Calculated properties

| Compound | System | Functional | Remark | Result |
|---|---|---|---|---|
| CHCCHC* → 2 CHC* on Ru(10$\bar{1}$1) | - | optB88-vdW//rev-vdW-DF2 | the same calculation in rev-vdW-DF2 missed its lab check | activation barrier from the adsorbed reactant 0.94 eV |
| reaction Al(CH3CH(CH2)CH3)(EtCp)* → Al(EtCp)* + CH3CH(CH2)CH3* on Al/Co-terminated CoAl(110) | - | r²SCAN+rVV10//rev-vdW-DF2 | the same calculation in rev-vdW-DF2 missed its lab check; the program warned about an electronic state; the slab's lower magnetic state isn't used | activation barrier from the adsorbed reactant 0.89 eV |
| AlHF$_2$(ads) → AlHF(ads) + F(ads) on Al-terminated RuAl(100) | - | optB88-vdW//rev-vdW-DF2 | the same calculation in rev-vdW-DF2 missed its lab check | activation barrier from the adsorbed reactant 0.91 eV; energy of the transition state relative to the gas-phase reactant -1.57 eV |
| elementary step BBr$_3$* + * → BBr$_2$* + Br* on Mo(111) | - | r²SCAN+rVV10//rev-vdW-DF2 | the same calculation in rev-vdW-DF2 missed its lab check; a reactant or product has no intact minimum | activation barrier from the adsorbed reactant 0.01 eV; energy of the transition state relative to the gas-phase reactant -3.38 eV |
| reaction Ti(CH3C(CH2)CH3)CpCl2* → TiCpCl2* + CH3C(CH2)CH3* on Al-terminated Al3Ti(110) | - | rev-vdW-DF2 | this method missed its lab check; the barrier may be far too high, as the path may not begin at the reactant's lowest pose | activation barrier from the adsorbed reactant 0.50 eV |
| the reaction CH3NH2* → CH2NH2* + H* on Si-terminated IrSi(011) (axes b < a < c) | - | optB88-vdW//rev-vdW-DF2 | the same calculation in rev-vdW-DF2 missed its lab check | activation barrier from the adsorbed reactant 1.61 eV; energy of the transition state relative to the gas-phase reactant 0.08 eV |
| surface reaction O$_3$_ads → O$_2$_ads + O_ads on Rh(111) with 6.0 × 10¹⁴ cm⁻² of preadsorbed Cl | 1.01 nm² of surface per periodic cell | rev-vdW-DF2 | this method missed its lab check on clean surfaces' barriers; an adsorbed state may be short-lived; it may split as it lands; the saddle has no imaginary mode on a rigid slab; the saddle is mainly another motion than the bond's breaking | activation barrier from the adsorbed reactant 0.12 eV |
| the reaction cyclo[CH2CH2CH2CH2CH2]* → cyclo[CH2CH2CH2CH2CH]* + H* on Si-terminated NiSi2(111) | - | optB88-vdW//rev-vdW-DF2 | the same calculation in rev-vdW-DF2 missed its lab check | activation barrier from the adsorbed reactant 1.52 eV; energy of the transition state relative to the gas-phase reactant 1.02 eV |
| dissociation of SiH$_2$I$_2$* into SiHI$_2$* and H* on Si-terminated hexagonal MoSi$_2$(10$\bar{1}$1) | - | rev-vdW-DF2 | this method missed its lab check; the saddle is mainly another motion than the bond's breaking; further bonds break past the saddle | activation barrier from the adsorbed reactant 0.18 eV; energy of the transition state relative to the gas-phase reactant -0.46 eV |
| W(CH$_3$)$_4$* dissociation into W(CH$_3$)$_3$* and CH$_3$* on W(110) | - | RPBE//rev-vdW-DF2 | - | activation barrier from the adsorbed reactant 0.04 eV |
| formation of MoO$_2$Cl$_2$* and NH$_2$* from MoO$_2$(NH$_2$)Cl$_2$* on the Mo/N-terminated (001) facet of β-phase Mo$_2$N | - | rev-vdW-DF2 | this method missed its lab check | activation barrier from the adsorbed reactant 0.52 eV |
| the reaction SiH2N(CH3)2* → SiHN(CH3)2* + H* on Si-terminated CoSi2(111) | - | optB88-vdW//rev-vdW-DF2 | the same calculation in rev-vdW-DF2 missed its lab check | activation barrier from the adsorbed reactant 0.64 eV |
| CH$_3$O* -> HCHO* + H* on RhSi(011) with the MnP structure, Si-terminated, in the b < a < c setting | - | r²SCAN+rVV10//rev-vdW-DF2 | the same calculation in rev-vdW-DF2 missed its lab check | activation barrier from the adsorbed reactant 1.27 eV |
| the reaction SiBr3Cl* → SiBr3* + Cl* on Si-terminated Mo3Si(110) | - | optB88-vdW//rev-vdW-DF2 | the same calculation in rev-vdW-DF2 missed its lab check; DFT didn't follow the whole path | activation barrier from the adsorbed reactant 0.21 eV; energy of the transition state relative to the gas-phase reactant -0.50 eV |
| the reaction Al(Me-amd)I* → AlI* + Me-amd* on Al/Rh-terminated RhAl(110) | Me-amd: N,N'-dimethylacetamidinate | RPBE//rev-vdW-DF2 | a pose with a barely broken bond is lower; DFT didn't follow the whole path | activation barrier from the adsorbed reactant 1.09 eV |
| the reaction CH3CHCHC* → CH2CHCHC* + H* on Ir(211) | - | rev-vdW-DF2 | this method missed its lab check | activation barrier from the adsorbed reactant 0.52 eV |
| CH$_3$CH$_2$CH$_3$(ads) → CH$_3$CH$_2$CH$_2$(ads) + H(ads) on Ni-terminated δ-Ni$_2$Si(100) (axes b < a < c) | - | r²SCAN+rVV10//rev-vdW-DF2 | the same calculation in rev-vdW-DF2 missed its lab check | activation barrier from the adsorbed reactant 0.85 eV; energy of the transition state relative to the gas-phase reactant 0.15 eV |
| elementary step SiHOC(CH$_3$)(CHC(CH$_3$)(O))(ads) → acac(ads) + SiH(ads) on the Co(0001) surface | acac: acetylacetonate | rev-vdW-DF2 | this method missed its lab check | activation barrier from the adsorbed reactant 0.67 eV |
| reaction Ti(N(CH3)2)2NCl* → Ti(N(CH3)2)2Cl* + N* on N/Ti-terminated TiN(100) | - | RPBE//rev-vdW-DF2 | - | activation barrier from the adsorbed reactant 2.94 eV |
| bond scission of adsorbed SiI$_2$N(CH$_3$)$_2$ that gives N(CH$_3$)$_2$* and SiI$_2$* on the Si-terminated (10$\bar{1}$2) surface of NbSi$_2$ | - | rev-vdW-DF2 | this method missed its lab check | activation barrier from the adsorbed reactant 0.50 eV |
| elementary step CH$_2$CC(C)CHCHC* → CH$_2$CCCHCHC* + C* on NiSi(111) with mixed Ni/Si termination | - | rev-vdW-DF2 | this method missed its lab check | activation barrier from the adsorbed reactant 1.49 eV |
| the reaction Al(C2H5)(dmap)* → Al(C2H5)* + dmap* on Al/Ni-terminated NiAl(110) | dmap: 1-dimethylamino-2-propoxide | optB88-vdW//rev-vdW-DF2 | the same calculation in rev-vdW-DF2 missed its lab check; DFT didn't follow the whole path | activation barrier from the adsorbed reactant 1.11 eV |
| reaction cyclo[CH(SiH3)CHCHCHCH]* → cyclo[CH(SiH2)CHCHCHCH]* + H* on Si-terminated TiSi(210) (axes b < c < a) | - | optB88-vdW//rev-vdW-DF2 | the same calculation in rev-vdW-DF2 missed its lab check | activation barrier from the adsorbed reactant 0.25 eV; energy of the transition state relative to the gas-phase reactant -1.38 eV |
| the reaction Al(CH3CH(CH2)CH3)(acac)* → Al(acac)* + CH3CH(CH2)CH3* on Al-terminated θ-CuAl2(001) | acac: acetylacetonate | r²SCAN+rVV10//rev-vdW-DF2 | the same calculation in rev-vdW-DF2 missed its lab check | activation barrier from the adsorbed reactant 1.50 eV |
| ring ligand loss from adsorbed Ta(cyclo[CCHCHCHCH]) to give Ta* and cyclo[CCHCHCHCH]* on the Si termination of TaSi$_2$(10$\bar{1}$2) | - | RPBE//rev-vdW-DF2 | - | activation barrier from the adsorbed reactant 3.11 eV |
| surface decomposition of SiH$_3$F* to SiH$_3$* + F* on the Si termination of TiSi$_2$(111) in the C54 phase | - | rev-vdW-DF2 | this method missed its lab check; the saddle has no imaginary mode on a rigid slab | activation barrier from the adsorbed reactant 0.52 eV; energy of the transition state relative to the gas-phase reactant 0.07 eV |
| reaction star-C4* → CCC* + C* on Ru/Si-terminated CsCl-type RuSi(110) | star-C4: three bare carbon atoms around a fourth | r²SCAN+rVV10//rev-vdW-DF2 | the same calculation in rev-vdW-DF2 missed its lab check | activation barrier from the adsorbed reactant 1.20 eV |
| elementary step CF$_4$* + * → CF$_3$* + F* on Cu(111) | - | optB88-vdW//rev-vdW-DF2 | the same calculation in rev-vdW-DF2 missed its lab check | activation barrier from the adsorbed reactant 1.74 eV; energy of the transition state relative to the gas-phase reactant 1.54 eV |